First-principles data

1. Cd5HgSe6 in Cm, +1.2% uniaxial strain along [100]: PBEsol energy relative to the unstrained structure 0.485 meV atom⁻¹, stress along the uniaxial loading direction (positive for tension) 0.515 GPa
2. B2 TiPd in Pm-3m: PBE enthalpy of formation -0.5 eV/atom